RPBE//rev-vdW-DF2 predicts that the elementary step CH3C(CH)C(CH2)(CH3)O* + * → CH3C(C)C(CH2)(CH3)O* + H* on Ru(0001) (remark: not checked against measurements) has a reaction energy with each species adsorbed separately of -0.55 eV.